Simulation summary

ordered SnZr₀.₅Ti₀.₅O₃ (space group Amm2, no. 38), (001) plane strained biaxially by +1.5%, remaining dimensions unchanged
functional: DFT (PBE)
E(ε) − E(0): 5.194 meV atom⁻¹
mean biaxial stress (tension positive): 4.148 GPa

ordered In₀.₅Ga₀.₅S₀.₇₅Se₀.₂₅ (space group P3m1, no. 156), (0001) in-plane biaxial strain of +1.5%
functional: PBE+D3(BJ)
E(ε) − E(0): 3.173 meV atom⁻¹
mean biaxial stress (tension positive): 1.435 GPa

AgCuAl₂ (space group P6̄m2, no. 187), (101̄0) in-plane biaxial strain of +1%
functional: SevenNet-0 (machine-learned potential)
E(ε) − E(0): 0.904 meV atom⁻¹
mean biaxial stress (tension positive): 0.934 GPa

MnP-type PtSi, (001) in-plane biaxial strain of +2.4%
functional: MACE-MPA-0 (machine-learned potential)
E(ε) − E(0): 12.11 meV atom⁻¹
mean biaxial stress (tension positive): 4.983 GPa

K₄ZnP₂ (space group C222₁, no. 20), (001) in-plane biaxial strain of +3%
functional: DFT (r2SCAN)
E(ε) − E(0): 6.644 meV atom⁻¹
mean biaxial stress (tension positive): 1.151 GPa

BN (space group F-43m), +3% uniaxial strain along [111]
functional: DFT (r2SCAN)
E(ε) − E(0): 15.18 meV atom⁻¹
uniaxial stress (+ tensile, − compressive): 27.06 GPa

NdFeNi₄ (space group P6̄m2, no. 187), uniaxial strain ∥ [0001]: -2.4%
functional: MACE-MPA-0 (machine-learned potential)
E(ε) − E(0): 5.128 meV atom⁻¹
uniaxial stress (+ tensile, − compressive): -4.743 GPa

ordered In₀.₅Ga₀.₅S₀.₅Te₀.₅ (space group Pm, no. 6), (001) plane strained biaxially by +2.4%, remaining dimensions unchanged
functional: MACE-MPA-0 (machine-learned potential)
E(ε) − E(0): 4.103 meV atom⁻¹
mean biaxial stress (tension positive): 0.957 GPa

Sr₂TiSnO₆ (space group I4/m, no. 87), uniaxial strain ∥ [001]: +0.75%
functional: DFT (PBEsol)
E(ε) − E(0): 0.492 meV atom⁻¹
uniaxial stress (+ tensile, − compressive): 1.816 GPa

ordered Hf₀.₂₅Ti₀.₇₅O₂ (space group C2/m, no. 12), (100) in-plane biaxial strain of +4.5%
functional: GFN1-xTB (tight binding)
E(ε) − E(0): 28.81 meV atom⁻¹
mean biaxial stress (tension positive): 10.20 GPa

alpha-LiBO₂, uniaxial [001] strain of -2.25%, laterally clamped
functional: DFT (PBEsol)
E(ε) − E(0): 1.351 meV atom⁻¹
uniaxial stress (+ tensile, − compressive): -1.485 GPa

Ca₂SrP₂O₈ (space group R3̄m, no. 166), uniaxial strain ∥ [0001]: +3.6%
functional: DFT (PBEsol)
E(ε) − E(0): 7.774 meV atom⁻¹
uniaxial stress (+ tensile, − compressive): 5.756 GPa

Ba₂TiNbO₆ (space group P4/mmm, no. 123), uniaxial strain ∥ [100]: +1%
functional: SevenNet-0 (machine-learned potential)
E(ε) − E(0): 0.895 meV atom⁻¹
uniaxial stress (+ tensile, − compressive): 2.047 GPa

CdSeO3 (space group Pnma), +3.38% shear strain between [010] and [100]
functional: DFT (PBE)
E(ε) − E(0): 0.865 meV atom⁻¹
σ_shear: 0.568 GPa

InGaZnO₄ (space group R3m, no. 160), uniaxial [0001] strain of -4.5%, laterally clamped
functional: PET-OMAD-S (machine-learned potential)
E(ε) − E(0): 19.84 meV atom⁻¹
uniaxial stress (+ tensile, − compressive): -12.49 GPa

ZnGaPS (space group R3m, no. 160), (0001) plane strained biaxially by -1.5%, remaining dimensions unchanged
functional: WC
E(ε) − E(0): 5.671 meV atom⁻¹
mean biaxial stress (tension positive): -3.183 GPa

ordered Cd₀.₂Zn₀.₈Se (space group I4̄m2, no. 119), uniaxial strain ∥ [110]: +0.8%
functional: Stillinger-Weber (force field)
E(ε) − E(0): 0.298 meV atom⁻¹
uniaxial stress (+ tensile, − compressive): 0.505 GPa

SnSi3O8 (space group C2/m), -1% biaxial strain in the (010) plane
functional: PET-OMat-S (machine-learned potential)
E(ε) − E(0): 2.278 meV atom⁻¹
mean biaxial stress (tension positive): -4.189 GPa

ZnSiN₂ (space group P3m1, no. 156), (0001) in-plane biaxial strain of -1.2%
functional: AM05
E(ε) − E(0): 4.354 meV atom⁻¹
mean biaxial stress (tension positive): -5.012 GPa

high-temperature V₃O₅, (001) in-plane biaxial strain of -2%
functional: DFT (PBEsol)
remark: doubtful
E(ε) − E(0): 6.760 meV atom⁻¹

ordered W₀.₂₅Mo₀.₇₅S₂ (space group Imm2, no. 44), (010) in-plane biaxial strain of +3%
functional: PET-OMat-S+D3(BJ) (machine-learned potential)
E(ε) − E(0): 25.45 meV atom⁻¹
mean biaxial stress (tension positive): 7.427 GPa

ordered Mg₀.₇₅Zn₀.₂₅O (space group P4̄3m, no. 215), (001) in-plane biaxial strain of -1%
functional: PET-OMat-S (machine-learned potential)
E(ε) − E(0): 0.907 meV atom⁻¹
mean biaxial stress (tension positive): -1.222 GPa

ordered Mg₀.₂₅Zn₀.₇₅S₀.₇₅Te₀.₂₅ (space group P3m1, no. 156), uniaxial strain ∥ [112̄0]: +3%
functional: PBE+D3(BJ)
E(ε) − E(0): 3.785 meV atom⁻¹
uniaxial stress (+ tensile, − compressive): 1.796 GPa

ordered PtGe₀.₅Si₀.₅ (space group Pmc2₁, no. 26), (001) plane strained biaxially by +3%, remaining dimensions unchanged
functional: MACE-MPA-0 (machine-learned potential)
E(ε) − E(0): 27.14 meV atom⁻¹
mean biaxial stress (tension positive): 8.028 GPa